Computed values

1. amorphous SiO2 with 4.1×10¹⁴ OH/cm², MoO2Cl2 adsorbed on a full inhibitor layer of hexamethyldisilazane (bound by SiMe3(NHSiMe3) + H* → SiC3H9* + SiC3H11N; 2.8 per nm²), less one molecule per cell,, 1.45 nm² cell: transition-state theory on r²SCAN+rVV10 (remark: not checked against measurements; one patch of a glass that a learned potential made; the slab has a lower form; with estimated vibrations) log10(k_des/s⁻¹) for molecular desorption at 250 °C 12.8
2. GaAs (gallium arsenide), Va_Ga center, charge 0, spin 3/2, about C3v symmetry, nucleus: As with 3 Ga at 2.45 to 2.46 Å, 3.85 Å from the atom with the most spin, mean of 3 alike: r²SCAN on HSE06 geometries (remark: rough, as it's sensitive to the k-mesh) arsenic-75 quadrupolar coupling constant CQ 38.4 MHz